Calculated properties

Compound & Case & Method & Remark & Result \\
\hline
gaseous Ga(NEt2)2 & name: bis(diethylamido)gallium & G0W0@ωB97X-D3(BJ)//ωB97X-D3(BJ) & not checked against measurements & IE of occupied level 19, numbered from the top with degenerate levels merged 16.1 eV; IE of occupied level 20, numbered from the top with degenerate levels merged 18.7 eV; IE of occupied level 21, numbered from the top with degenerate levels merged 19.0 eV; IE of occupied level 22, numbered from the top with degenerate levels merged 20.4 eV; IE of occupied level 23, numbered from the top with degenerate levels merged 22.6 eV; IE of occupied level 24, numbered from the top with degenerate levels merged 22.7 eV \\
gaseous RhI4 & name: rhodium tetraiodide & G0W0@ωB97X-D3(BJ)//ωB97X-D3(BJ) & not checked against measurements & IE of occupied level 19, numbered from the top with degenerate levels merged 12.4 eV; IE of occupied level 20, numbered from the top with degenerate levels merged 12.6 eV; IE of occupied level 21, numbered from the top with degenerate levels merged 12.6 eV; IE of occupied level 22, numbered from the top with degenerate levels merged 12.9 eV; IE of occupied level 23, numbered from the top with degenerate levels merged 21.0 eV; IE of occupied level 24, numbered from the top with degenerate levels merged 21.2 eV \\
gaseous Ag(Me-amd) & name: (N,N'-dimethylacetamidinato)silver & G0W0@ωB97X-D3(BJ)//ωB97X-D3(BJ) & not checked against measurements & IE of occupied level 19, numbered from the top with degenerate levels merged 25.7 eV; IE of occupied level 20, numbered from the top with degenerate levels merged 28.0 eV \\
gaseous Zn(acac) & name: (acetylacetonato)zinc & G0W0@ωB97X-D3(BJ)//ωB97X-D3(BJ) & not checked against measurements & IE of occupied level 19, numbered from the top with degenerate levels merged 17.4 eV; IE of occupied level 20, numbered from the top with degenerate levels merged 18.1 eV; IE of occupied level 21, numbered from the top with degenerate levels merged 19.5 eV; IE of occupied level 22, numbered from the top with degenerate levels merged 22.7 eV; IE of occupied level 23, numbered from the top with degenerate levels merged 24.0 eV; IE of occupied level 24, numbered from the top with degenerate levels merged 24.8 eV \\
gaseous InCl(NMe2) & name: chloro(dimethylamido)indium & G0W0@ωB97X-D3(BJ)//ωB97X-D3(BJ) & not checked against measurements & IE of occupied level 19, numbered from the top with degenerate levels merged 23.8 eV; IE of occupied level 20, numbered from the top with degenerate levels merged 24.0 eV; IE of occupied level 21, numbered from the top with degenerate levels merged 28.3 eV; IE of occupied level 22, numbered from the top with degenerate levels merged 29.2 eV \\
gaseous ZrF2(NMe2) & name: (dimethylamido)difluorozirconium & G0W0@ωB97X-D3(BJ)//ωB97X-D3(BJ) & not checked against measurements & IE of occupied level 19, numbered from the top with degenerate levels merged 37.6 eV; IE of occupied level 20, numbered from the top with degenerate levels merged 38.8 eV \\
gaseous MnOCl2 & name: dichlorooxomanganese & G0W0@ωB97X-D3(BJ)//ωB97X-D3(BJ) & not checked against measurements & IE of occupied level 19, numbered from the top with degenerate levels merged 15.9 eV; IE of occupied level 20, numbered from the top with degenerate levels merged 25.3 eV; IE of occupied level 21, numbered from the top with degenerate levels merged 29.5 eV; IE of occupied level 22, numbered from the top with degenerate levels merged 30.2 eV \\
gaseous Al(NEtMe2) & name: (ethyldimethylamine)aluminium & G0W0@ωB97X-D3(BJ)//ωB97X-D3(BJ) & not checked against measurements & IE of occupied level 19, numbered from the top with degenerate levels merged 24.9 eV; IE of occupied level 20, numbered from the top with degenerate levels merged 29.5 eV \\